Simulation summary

r2SCAN+rVV10 with HSE06 band edges predicts that a hafnium oxide (10-1) [P2₁/c]/SrGd₂O₄ (001) [Pnma] heterostructure (remark: 4f levels left out) has a ΔE_v (HfO₂ relative to SrGd₂O₄) of -0.00300 eV and a ΔE_c (HfO₂ relative to SrGd₂O₄) of 0.574 eV.
r2SCAN+rVV10 with HSE06 band edges predicts that R-3m NiBr2(0001) on Cmcm BaPdS2(110) has a ΔE_v (NiBr₂ relative to BaPdS₂) of -1.64 eV and a ΔE_c (NiBr₂ relative to BaPdS₂) of 0.444 eV.
r2SCAN+rVV10 with HSE06 band edges gives a tin dioxide (100) [P4₂/mnm]/palladium sulfide (101) [P4₂/m] heterostructure a ΔE_v (SnO₂ relative to PdS) of -1.93 eV and a ΔE_c (SnO₂ relative to PdS) of 0.0428 eV.
r2SCAN+rVV10 with HSE06 band edges predicts that a Bi₂TeO₆ (010) [Cmce]/silicon nitride (10-10) [P31c] heterostructure has a ΔE_v (Bi₂TeO₆ relative to Si₃N₄) of -0.990 eV and a ΔE_c (Bi₂TeO₆ relative to Si₃N₄) of -4.17 eV.
r2SCAN+rVV10 with HSE06 band edges gives a molybdenum ditelluride (0001) [P6₃/mmc]/MgSe₂ (110) [Pa-3] heterostructure a ΔE_v (MoTe₂ relative to MgSe₂) of 0.663 eV and a ΔE_c (MoTe₂ relative to MgSe₂) of -0.793 eV.
r2SCAN+rVV10 with HSE06 band edges gives a Bi₂MoO₆ (120) [Pca2₁]/MgPdF₆ (01-12) [R-3] heterostructure a ΔE_v (Bi₂MoO₆ relative to MgPdF₆) of 3.00 eV and a ΔE_c (Bi₂MoO₆ relative to MgPdF₆) of 1.81 eV.
r2SCAN+rVV10 with HSE06 band edges gives Fm-3m MgS(100) on P21/c TaON(100) a ΔE_v (MgS relative to TaON) of 0.390 eV and a ΔE_c (MgS relative to TaON) of 1.15 eV.
r2SCAN+rVV10 with HSE06 band edges gives Pmn21 Cu2CdSiS4(110) on Pn-3m Cu2O(111) a ΔE_v (Cu₂CdSiS₄ relative to Cu₂O) of -0.154 eV and a ΔE_c (Cu₂CdSiS₄ relative to Cu₂O) of 0.252 eV.
r2SCAN+rVV10 with HSE06 band edges predicts that P-3m1 Ge2As2Te5(0001) on R-3m Bi2Se3(0001) has a ΔE_v (Ge₂As₂Te₅ relative to Bi₂Se₃) of 0.903 eV and a ΔE_c (Ge₂As₂Te₅ relative to Bi₂Se₃) of 1.13 eV.
r2SCAN+rVV10 with HSE06 band edges gives a 4H silicon carbide (10-10)/ScAlN₂ (100) [Pmc2₁] [wurtzite (11-20)] heterostructure a ΔE_v (SiC relative to ScAlN₂) of 1.04 eV and a ΔE_c (SiC relative to ScAlN₂) of -0.0259 eV.
r2SCAN+rVV10 with HSE06 band edges predicts that a Ba₃Nb₂O₈ (01-12) [R-3m]/Bi₂Al₄O₉ (100) [Pbam] heterostructure has a ΔE_v (Ba₃Nb₂O₈ relative to Bi₂Al₄O₉) of -0.926 eV and a ΔE_c (Ba₃Nb₂O₈ relative to Bi₂Al₄O₉) of 1.40 eV.
r2SCAN+rVV10 with HSE06 band edges predicts that Fm-3m PbSe(110) on P21/m ZrSe3(001) has a ΔE_v (PbSe relative to ZrSe₃) of 1.01 eV and a ΔE_c (PbSe relative to ZrSe₃) of 0.370 eV.
r2SCAN+rVV10 with HSE06 band edges gives an InGaO₃ (0001) [P6₃/mmc]/ceria (111) [Fm-3m] heterostructure a ΔE_v (InGaO₃ relative to CeO₂) of -0.406 eV and a ΔE_c (InGaO₃ relative to CeO₂) of -0.587 eV.
r2SCAN+rVV10 with HSE06 band edges gives P63/mmc LaSeF(0001) on P-3m1 ZrS2(0001) a ΔE_v (LaSeF relative to ZrS₂) of 1.34 eV and a ΔE_c (LaSeF relative to ZrS₂) of 2.12 eV.
r2SCAN+rVV10 with HSE06 band edges predicts that F-43m CdS(110) on Immm LiC(112) has a ΔE_v (CdS relative to LiC) of 1.25 eV and a ΔE_c (CdS relative to LiC) of -1.28 eV.
r2SCAN+rVV10 with HSE06 band edges gives Fm-3m GeTe(100) on F-43m SiC(100), fit 2 a ΔE_v (GeTe relative to SiC) of 2.07 eV and a ΔE_c (GeTe relative to SiC) of 0.125 eV.
r2SCAN+rVV10 with HSE06 band edges predicts that a gadolinium tantalate (010) [P2/c]/NaErS₂ (0001) [R-3m] heterostructure (remark: 4f levels left out) has a ΔE_v (GdTaO₄ relative to NaErS₂) of -4.60 eV and a ΔE_c (GdTaO₄ relative to NaErS₂) of -2.14 eV.
r2SCAN+rVV10 with HSE06 band edges predicts that a cesium bromide (110) [Pm-3m]/indium phosphide (110) [F-43m] heterostructure has a ΔE_v (CsBr relative to InP) of -2.15 eV and a ΔE_c (CsBr relative to InP) of 2.03 eV.
r2SCAN+rVV10 with HSE06 band edges predicts that an indium monoselenide (0001) [R3m]/zirconia (111) [Fm-3m] heterostructure has a ΔE_v (InSe relative to ZrO₂) of 2.09 eV and a ΔE_c (InSe relative to ZrO₂) of -1.78 eV.
r2SCAN+rVV10 with HSE06 band edges predicts that a palladium disulfide (001) [Pbca]/barium titanate (100) [P4mm] heterostructure has a ΔE_v (PdS₂ relative to BaTiO₃) of 1.42 eV and a ΔE_c (PdS₂ relative to BaTiO₃) of -0.963 eV.
r2SCAN+rVV10 with HSE06 band edges gives P-3m1 La2O3(0001) on Fm-3m ThO2(111) a ΔE_v (La₂O₃ relative to ThO₂) of -0.163 eV and a ΔE_c (La₂O₃ relative to ThO₂) of -0.920 eV.
r2SCAN+rVV10 with HSE06 band edges gives Cmcm Sr2Ta2O7(010) on Fm-3m LiF(100) a ΔE_v (Sr₂Ta₂O₇ relative to LiF) of 2.36 eV and a ΔE_c (Sr₂Ta₂O₇ relative to LiF) of -5.14 eV.
r2SCAN+rVV10 with HSE06 band edges gives a Zr₂N₂S (0001) [P6₃/mmc]/antimony telluride (0001) [R-3m] heterostructure a ΔE_v (Zr₂N₂S relative to Sb₂Te₃) of -0.688 eV and a ΔE_c (Zr₂N₂S relative to Sb₂Te₃) of 0.531 eV.
r2SCAN+rVV10 with HSE06 band edges gives a potassium trisulfide (100) [Cmc2₁]/lanthanum oxyorthosilicate (10-1) [P2₁/c] heterostructure a ΔE_v (K₂S₃ relative to La₂SiO₅) of 1.77 eV and a ΔE_c (K₂S₃ relative to La₂SiO₅) of -2.10 eV.